WSiC2 (R3m)
functional: PBE
formation enthalpy: 0.29 eV atom⁻¹